Calculated properties

- W (110), bare, dicarbonyl(methylcyclopentadienyl)(nitrosyl)molybdenum adsorbed on a full inhibitor layer of bis(dimethylamino)dimethylsilane (bound by SiMe2(NMe2)2 → SiC4H12N* + C2H6N*; 1.3 per nm²), 1.48 nm² cell, gas at 10 Pa: transition-state theory on optB88-vdW//r2SCAN+rVV10 (remark: not checked against measurements; with estimated vibrations) log10 of the equilibrium fractional coverage by the intact molecule at 250 °C, ignoring reactions -12.9
- clean (100) surface of TiN, bis(ethylbenzene)molybdenum adsorbed on a full inhibitor layer of acetic acid (bound by AcOH → C2H3O2* + ½ H2; 5.6 per nm²), 1.78 nm² cell, gas at 10 Pa: transition-state theory on r2SCAN+rVV10 (remark: not checked against measurements; with estimated vibrations) log10 of the equilibrium fractional coverage by the intact molecule at 250 °C, ignoring reactions -9.7
- amorphous HfO2 with 6.7×10¹⁴ OH/cm², 1,3-dimethylimidazol-2-ylidene adsorbed, 1.19 nm² cell, gas at 10 Pa: transition-state theory on HSE06-D3(BJ)//r2SCAN+rVV10 (remark: not checked against measurements; one patch of a glass that a learned potential made) log10 of the equilibrium fractional coverage by the intact molecule at 250 °C, ignoring reactions 0.0
- Ru (0001), bare, H2O adsorbed on a full inhibitor layer of ethanol (bound by EtOH → C2H5O* + ½ H2; 5.7 per nm²), 1.57 nm² cell, gas at 10 Pa: transition-state theory on optB88-vdW//r2SCAN+rVV10 (remark: r2SCAN+rVV10 missed its lab check on layers' densities and losses; includes a rearrangement of the surface) log10 of the equilibrium fractional coverage by the intact molecule at 250 °C, ignoring reactions -8.2